At the HSE06 hybrid DFT level, AlGaNa2O4 (space group I-4, #82) shows a formation energy of -2.29 eV/atom. At the revTPSS level, SnSrS3 (space group R-3c, #167) shows a formation energy of -1.07 eV/atom. At the PET-OMAD-S (machine-learned potential) level, W2ScB4 (space group Immm, #71) shows a formation energy of -0.68 eV/atom. At the PET-OMAD-S (machine-learned potential) level, AlAu2Ag2 (space group C2/m, #12) shows a formation energy of -0.18 eV/atom.